Computed values

| Compound | Symmetry | Functional | Remark | Mixing energy relative to CaF2 and HgF2 in the Fm-3m structure [meV per atom] |
|---|---|---|---|---|
| Ca3HgF8 | Pm-3m | DFT-LDA | doubtful: it includes the strain energy of another functional's geometry | 3.736 |